crystal  space group  system  theory  remark  result
rhombohedral CdInSbTe  R3m  arsenic incorporated on the antimony sublattice, 1-in-7 replacement  DFT-r2SCAN  -  substitution energy E$_{sub}$ -0.19 eV
cubic LiScIrSb  F-43m  -  vdW-DF-C09  doubtful: it includes the strain energy of another functional's geometry  formation energy from the elements -0.78 eV atom⁻¹
Co2NiCu3  P3m1  Fe substituting for Cu (site 1 of 6), 16.7% Fe  DFT-HSE06  -  average DOS within approximately ±0.4 eV of the Fermi level 0.397 states/eV per atom; spin polarization P close to the Fermi level -44.49 %; net spin magnetic moment per cell 12.32 Bohr magnetons; maximum site-projected spin moment 3.152 Bohr magnetons
tetragonal Cs$_{2}$SnCl$_{4}$Br$_{2}$  I4/mmm  -  DFT-HSE06  -  formation energy from the elements -1.57 eV atom⁻¹
Sc$_{2}$Ti$_{2}$CBi$_{2}$  -  (001) surface slab, ≈15-Å-thick layer with the outermost Sc substituted by Lu, indices in the ordered crystal's lattice basis  BLYP  -  average DOS within approximately ±0.2 eV of the Fermi level 0.724 states/eV per atom
orthorhombic Si$_{2}$Se  Cmcm  free-standing 2D crystal, thickness of 3 layers  DFT-HSE06  -  conduction band minimum below the vacuum level 4.47 eV
orthorhombic Sc$_{4}$CSe$_{3}$  Cmmm  vanadium incorporated on the scandium sublattice (12-fold site), 1-in-16 replacement  DFT (LDA)  -  average DOS within approximately ±0.4 eV of the Fermi level 0.422 states/eV per atom; spin polarization P close to the Fermi level 7.26 %; net spin magnetic moment per cell 1.686 Bohr magnetons; maximum site-projected spin moment 1.938 Bohr magnetons
tetragonal VRuGa  I4mm  (110) surface plane, film thickness 10.6 Å  DFT-PBEsol  -  electron work function 4.75 eV
KNaPdSe2  Cmc21  Ag substituting for Pd, 1 in 6  DFT (LDA)  -  net spin magnetic moment per cell 0.943 Bohr magnetons; maximum site-projected spin moment 0.159 Bohr magnetons
hexagonal TaNbMo$_{4}$P$_{6}$  P-6m2  neutral molybdenum-on-tantalum antisite, 48-atom supercell, referenced to the pure elements  DFT (LDA)  doubtful: it includes the strain energy of another functional's geometry  defect formation energy 0.50 eV
orthorhombic TiNbWRu  Pmmm  neutral niobium-on-ruthenium antisite, calculated in a cell of 32 atoms  DFT-r2SCAN  -  average outward displacement of the defect's nearest neighbors 0.047 angstrom; greatest distance moved by any host atom 0.059 angstrom
orthorhombic WPd$_{4}$Au  Pmmm  -  DFT-r2SCAN  -  average DOS within approximately ±0.4 eV of the Fermi level 0.545 states/eV per atom